We ran PET-OMat-S (machine-learned potential) on pyrite-type CdS2 (space group Pa-3) and found that its volume per atom is 21.9 A^3/atom.